We ran HSE06 on the vacancy–Cl complex (VO–ClO) in α-Al2O3 [#167] (charge 0, spin 1/2, about C1 symmetry, nucleus: Al with 5 O at 1.82 to 2.06 Å, 2.56 Å from the atom with the most spin) and found that its ²⁷Al nuclear quadrupole coupling constant (NQCC) is -9.70 MHz, its quadrupole asymmetry parameter is 0.61, its net spin within the atom's Voronoi cell is 0.210 electrons, its local s-channel spin population (PAW-sphere projection) is 0.048 electrons, its integrated p spin density inside the atomic PAW sphere is 0.051 electrons and its d contribution to the site's PAW-sphere spin magnetisation is 0.016 electrons.

We ran HSE06 on a N self-interstitial (N_i) in wurtzite AlN [#186] (charge +2, spin 1/2, about C1 symmetry, nucleus: Al with 4 N at 1.83 to 1.95 Å, 2.75 Å from the atom with the most spin) and found that its ²⁷Al nuclear quadrupole coupling constant (NQCC) is 18.6 MHz, its quadrupole asymmetry parameter is 0.14, its net spin within the atom's Voronoi cell is 0.032 electrons, its local s-channel spin population (PAW-sphere projection) is 0.006 electrons, its integrated p spin density inside the atomic PAW sphere is 0.018 electrons and its d contribution to the site's PAW-sphere spin magnetisation is 0.008 electrons.